Computed values

| Formula | Space group | Case | Functional | Remark | Surface energy [J/m2] |
|---|---|---|---|---|---|
| PtPdF8 | C2 | (100) surface, 10.1 Å film | DFT (PBE) | - | 0.41 |
| rutile SnO2 | P42/mnm | (001) surface, 6.4 Å film | vdW-DF-cx | doubtful: it includes the strain energy of another functional's geometry | 1.91 |
| ScNbC2(11-20) slab | R-3m, no. 166 | thickness t = 7.9 Å | PET-MAD-S 1.6 (machine-learned potential) | - | 3.13 |
| ZnIn2 | I4/mcm | (101) surface, 6.6 Å film | PET-OMat-S (machine-learned potential) | - | 0.42 |
| IrRh5(100) slab | C2/m, no. 12 | thickness t = 19.9 Å | MACE-MPA-0 (machine-learned potential) | - | 2.00 |
| VW2Ge2Si4 | Fmmm | (010) surface, 8.0 Å film | PET-MAD-S 1.6 (machine-learned potential) | - | 1.81 |
| Cu2SnS3(010) slab | Cc, no. 9 | thickness t = 16.9 Å | DFT-LDA | - | 0.63 |
| ordered Hf0.5Zr0.5O2(001) slab | P2_1/c, no. 14 | thickness t = 10.8 Å | DFT (PBEsol) | doubtful: it includes the strain energy of another functional's geometry | 1.42 |
| pyrite PtP2(001) slab | - | thickness t = 8.5 Å | RPBE | doubtful: it includes the strain energy of another functional's geometry | 1.30 |
| ordered In0.5Al0.5Sb0.5As0.5(11-20) slab | P3m1, no. 156 | thickness t = 15.3 Å | r²SCAN+D3(BJ)-ATM | - | 0.63 |
| NiSeS(001) slab | P2_1/c, no. 14 | thickness t = 8.6 Å | DFT (PBEsol) | - | 0.37 |
| ZrOS(001) slab | P2_13, no. 198 | thickness t = 5.7 Å | RPBE | doubtful: it includes the strain energy of another functional's geometry | 1.19 |
| IrPtAu2(11-20) slab | P-6m2, no. 187 | thickness t = 6.9 Å | DFT (r2SCAN) | - | 1.45 |
| GaAl2Sb3(010) slab | Imm2, no. 44 | thickness t = 13.0 Å | DFT (r2SCAN) | doubtful: it includes the strain energy of another functional's geometry | 0.68 |
| MgCrO4(110) slab | I4_1/amd, no. 141 | thickness t = 4.7 Å | DFT (r2SCAN) | doubtful | 0.67 |
| Ba3Sc2O6(101) slab | I4/mmm, no. 139 | thickness t = 8.1 Å | r²SCAN+rVV10 | - | 0.95 |
| Sc2PtZn(110) slab | Fm-3m, no. 225 | thickness t = 6.9 Å | DFT-LDA | doubtful: it includes the strain energy of another functional's geometry | 1.49 |
| In3AsSb2(11-20) slab | P3m1, no. 156 | thickness t = 9.0 Å | revPBE | doubtful: it includes the strain energy of another functional's geometry | 0.29 |
| ordered W0.5Mo0.5N(100) slab | Imm2, no. 44 | thickness t = 4.3 Å | DFT (PBEsol) | doubtful: it includes the strain energy of another functional's geometry | 2.49 |
| GaAlN2 | Cm | (010) surface, 6.3 Å film | DFT (PBEsol) | - | 2.12 |
| TiCoSi(100) slab | Pnma, no. 62 | thickness t = 12.1 Å | DFT-LDA | doubtful: it includes the strain energy of another functional's geometry | 3.08 |
| LaAl4 | I4/mmm | (100) surface, 8.7 Å film | WC | doubtful: it includes the strain energy of another functional's geometry | 1.07 |
| AgBiS(010) slab | Pnma, no. 62 | thickness t = 4.4 Å | DFT (PBEsol) | doubtful: it includes the strain energy of another functional's geometry | 0.26 |
| ordered Hf0.5Ti0.5O2(010) slab | P2_1/m, no. 11 | thickness t = 7.3 Å | DFT (PBEsol) | doubtful: it includes the strain energy of another functional's geometry | 0.68 |
| Mg2CdZnO4 | R3m | (11-20) surface, 7.8 Å film | PBE+D3(BJ) | doubtful: it includes the strain energy of another functional's geometry | 2.27 |
| CdAl2(100) slab | Immm, no. 71 | thickness t = 4.3 Å | RPBE | - | 0.83 |
| ferroelectric LiNbO3 | R3c | (11-20) surface, 5.1 Å film | DFT (PBEsol) | - | 0.94 |
| Ga2NP(11-20) slab | P3m1, no. 156 | thickness t = 5.3 Å | vdW-DF-C09 | doubtful: it includes the strain energy of another functional's geometry | 0.86 |
| MnP-type NiSi(001) slab | - | thickness t = 11.3 Å | DFT (PBE) | - | 1.88 |
| Si4C(11-20) slab | R3m, no. 160 | thickness t = 5.2 Å | DFT (r2SCAN) | - | 1.12 |
| cuprite Cu2O(111) slab | - | thickness t = 10.0 Å | DFT (PBE) | - | 0.75 |
| NiSi2 | Fm-3m | (111) surface, 12.6 Å film | DFT (PBE) | - | 1.00 |